First-principles data

HSE12s predicts that hexagonal Laves phase Co₃Mn₂Ge has a net moment of 2.52 μB/atom.
PBEsol predicts that Mn₂NdBaO₅ (#123) has a lattice constant a of 3.898 Å, a lattice constant c of 7.458 Å, a density of 6.908 g/cm³ and a mean distance to the nearest neighbour of 2.110 Å.